Computed values

| Compound | Symmetry | System | observed | Functional | Remark | Result |
|---|---|---|---|---|---|---|
| HgBeSe₂ | Pna2₁ | - | - | r2SCAN+rVV10 | - | D_calc 6.89 g/cm^3; formation energy with respect to competing phases 32 meV per atom; cohesive energy per atom 3.06 eV atom⁻¹ |
| Mn₂VGe | Fm-3m | (110) face | - | RPBE | on (110), nearest to Mn | Ea(CO(g) dissociative adsorption, RPBE) 0.06 eV |
| AgZr₁₅O₃₂ | P1 | - | - | r2SCAN meta-GGA | - | E_f -3.44 eV atom⁻¹ |
| BeCdGe2As4 | I-42m | start: HSE06 | - | G₀W₀@HSE06 | - | min. Eg^dir (G0W0, HSE06 start) 0.48 eV; minimum direct gap minus fundamental gap (G0W0 on HSE06) 0.11 eV |
| corundum-type gallium sesquioxide | - | - | density 6.4666 g/cm³ (α, corundum); Ga2O3 (β, monoclinic, C2/m): cohesive energy 4.9031 eV per atom (0 K) | r2SCAN meta-GGA | - | D_calc 6.46 g/cm^3; formation energy with respect to competing phases 18 meV per atom; cohesive energy per atom 4.91 eV atom⁻¹ |
| ordered Ge₀.₅Si₀.₅O₂ | I-4 | (100) face | - | the study of adsorption in HSE06 (starting from r2SCAN's structures) | - | E_ads of CO (HSE06) -0.13 eV |
| Mg₂CrRh₅B₂ | P4/mbm | (110) face, slab: large | - | r2SCAN meta-GGA | - | r2SCAN-calculated oxygen adsorption energy ΔE_O -1.36 eV; ΔE_ads(CO) at the r²SCAN level -1.97 eV; r²SCAN adsorption energy difference ΔE_O − ΔE_CO 0.612 eV |
| Ti₃PdO | I4/mcm | - | - | r2SCAN meta-GGA | - | compression modulus 175 GPa |
| Zn₃BeO₄ | I-42m | - | - | r2SCAN meta-GGA | - | surface energy γ of the (001) face with its energetically favored termination 1.834 J/m^2 |
| ordered Mg₀.₀₆₂₅Hg₀.₅Zn₀.₄₃₇₅O | C2/m | - | - | r2SCANh | - | D_calc 9.10 g/cm^3; formation energy with respect to competing phases 60 meV per atom |
| Ag₁₆Mg₇SnGe₈O₃₂ | I-4 | - | - | r2SCAN meta-GGA | - | magnetic moment per atom 0.00 μB per atom |
| Ni₂Ir | I4/mmm | - | - | r2SCAN meta-GGA | - | mean formation energy of a set of vacancies 1.57 eV |